Computed values

r²SCAN predicts that La<sub>2</sub>RuCu (P2<sub>1</sub>/m) has a N(E<sub>F</sub>) of 0.57 per eV per atom.
r²SCAN predicts that Ti2TaRu (P4/mmm) has a N(E<sub>F</sub>) of 0.90 per eV per atom.
r²SCAN gives Pd5AgSb (P4/mmm) a N(E<sub>F</sub>) of 0.40 per eV per atom.
r²SCAN gives Ba<sub>2</sub>ZnGa<sub>2</sub> (Immm) a N(E<sub>F</sub>) of 0.57 per eV per atom.
r²SCAN predicts that Y10PdCd3 (P63/mmc) has a N(E<sub>F</sub>) of 0.53 per eV per atom.
r2SCAN+rVV10 predicts that EuYbInS4 (Pnma) has a N(E<sub>F</sub>) of 1.19 per eV per atom.
r2SCAN+U predicts that Ni2PtUO8 (Cmmm) has a N(E<sub>F</sub>) of 0.15 per eV per atom.
r²SCAN gives Mg2Ni3Al (R-3m) a N(E<sub>F</sub>) of 0.35 per eV per atom.
r²SCAN gives MnIrP (Pnma) a N(E<sub>F</sub>) of 0.41 per eV per atom.
r²SCAN gives NiP<sub>4</sub> (P2<sub>1</sub>/c) a N(E<sub>F</sub>) of 0.46 per eV per atom.
r²SCAN gives Pd<sub>2</sub>Ag<sub>3</sub>Au<sub>6</sub> (C2/m) a N(E<sub>F</sub>) of 0.31 per eV per atom.
r²SCAN predicts that La<sub>5</sub>Pd<sub>5</sub>Au<sub>2</sub> (C2/m) has a N(E<sub>F</sub>) of 0.65 per eV per atom.
r²SCAN gives HfRuSi (P-62m) a N(E<sub>F</sub>) of 0.38 per eV per atom.
r2SCAN+rVV10 predicts that Rb<sub>2</sub>U<sub>2</sub>ZrSe<sub>6</sub> (C2/m) has a N(E<sub>F</sub>) of 0.097 per eV per atom.
r²SCAN gives ErFe4B (P6/mmm) a N(E<sub>F</sub>) of 0.37 per eV per atom.
r²SCAN gives BaNi<sub>2</sub>Sn (R-3m) a N(E<sub>F</sub>) of 0.75 per eV per atom.
r²SCAN predicts that SrAgSn<sub>2</sub> (Cmcm) has a N(E<sub>F</sub>) of 0.39 per eV per atom.
r²SCAN gives Sr<sub>4</sub>Pd<sub>3</sub>In (Pmm2) a N(E<sub>F</sub>) of 0.41 per eV per atom.
r²SCAN gives PdRhSe3 (R-3) a N(E<sub>F</sub>) of 0.61 per eV per atom.
r²SCAN predicts that Sc<sub>2</sub>Co<sub>3</sub>Si<sub>4</sub> (Cmce) has a N(E<sub>F</sub>) of 0.47 per eV per atom.
r²SCAN gives CaAg (Pnma) a N(E<sub>F</sub>) of 0.53 per eV per atom.
r²SCAN predicts that Hf<sub>2</sub>CuBi (P2<sub>1</sub>/m) has a N(E<sub>F</sub>) of 0.60 per eV per atom.
r²SCAN predicts that CaYGa<sub>2</sub> (Fm-3m) has a N(E<sub>F</sub>) of 0.45 per eV per atom.
r²SCAN predicts that Ca<sub>2</sub>AgGe (P4/mmm) has a N(E<sub>F</sub>) of 0.35 per eV per atom.